Computed values

Task: estimate the DFT (r2SCAN) result for Y₃AgAl₃Si₂ (yttrium silver aluminum silicide) in P-62m.
Answer: states at the Fermi level per eV per atom of its element (Y 4d) 0.61, states at the Fermi level per eV per atom of its element (Ag 4d) 0.13, states at the Fermi level per eV per atom of its element (Al 3p) 0.25 and states at the Fermi level per eV per atom of its element (Si 3p) 0.26

Q: What does DFT (r2SCAN) give for Rh2IrInB in P4/mmm?
A: The states at the Fermi level per eV per atom of its element (Rh 4d) is 1.03, the states at the Fermi level per eV per atom of its element (Ir 5d) is 0.87, the states at the Fermi level per eV per atom of its element (In 5s) is 0.013, the states at the Fermi level per eV per atom of its element (In 5p) is 0.018 and the states at the Fermi level per eV per atom of its element (B 2p) is 0.019.

Task: estimate the DFT (r2SCAN) result for Hf3V8In in R3m.
Answer: states at the Fermi level per eV per atom of its element (Hf 5d) 0.82, states at the Fermi level per eV per atom of its element (V 3d) 0.91, states at the Fermi level per eV per atom of its element (In 5s) 0.017 and states at the Fermi level per eV per atom of its element (In 5p) 0.17

Task: estimate the DFT (r2SCAN) result for Mn4Pd4Pt5 in I4/m.
Answer: states at the Fermi level per eV per atom of its element (Mn 3d) 0.19, states at the Fermi level per eV per atom of its element (Pd 4d) 0.49 and states at the Fermi level per eV per atom of its element (Pt 5d) 0.60

Q: What does DFT (r2SCAN) give for LaMg₂Al intermetallic in Cmcm?
A: The states at the Fermi level per eV per atom of its element (La 5d) is 0.73, the states at the Fermi level per eV per atom of its element (La 4f) is 0.047 and the states at the Fermi level per eV per atom of its element (Al 3p) is 0.20.

Task: estimate the r2SCAN+rVV10 result for La3Cu2Te7 in Ama2.
Answer: states at the Fermi level per eV per atom of its element (La 5d) 0.020, states at the Fermi level per eV per atom of its element (La 4f) 0.014, states at the Fermi level per eV per atom of its element (Cu 3d) 0.044, states at the Fermi level per eV per atom of its element (Te 5s) 0.007 and states at the Fermi level per eV per atom of its element (Te 5p) 0.087

Q: What does DFT (r2SCAN) give for Mg₃Pd₂Zn₄ intermetallic in C2/m?
A: The states at the Fermi level per eV per atom of its element (Pd 4d) is 0.11 and the states at the Fermi level per eV per atom of its element (Zn 3d) is 0.005.

Q: What does DFT (r2SCAN) give for Sr₃CuZn₃ intermetallic in C2/m?
A: The states at the Fermi level per eV per atom of its element (Sr 4d) is 0.87, the states at the Fermi level per eV per atom of its element (Cu 3d) is 0.067 and the states at the Fermi level per eV per atom of its element (Zn 3d) is 0.005.

Q: What does DFT (r2SCAN) give for Ir₅Ga₂Si (iridium gallium silicide) in Pbam?
A: The states at the Fermi level per eV per atom of its element (Ir 5d) is 0.40, the states at the Fermi level per eV per atom of its element (Ga 4s) is 0.013, the states at the Fermi level per eV per atom of its element (Ga 4p) is 0.049 and the states at the Fermi level per eV per atom of its element (Si 3p) is 0.067.

Task: estimate the DFT (r2SCAN) result for Mg2Rh3 in C2/m.
Answer: states at the Fermi level per eV per atom of its element (Rh 4d) 0.68

Task: estimate the DFT (r2SCAN) result for Sr₂MgRh₂ intermetallic in Immm.
Answer: states at the Fermi level per eV per atom of its element (Sr 4d) 0.28 and states at the Fermi level per eV per atom of its element (Rh 4d) 0.41

Task: estimate the DFT (r2SCAN) result for ZrAuZn₄ intermetallic in P6/mmm.
Answer: states at the Fermi level per eV per atom of its element (Zr 4d) 1.32, states at the Fermi level per eV per atom of its element (Au 5d) 0.11 and states at the Fermi level per eV per atom of its element (Zn 3d) 0.010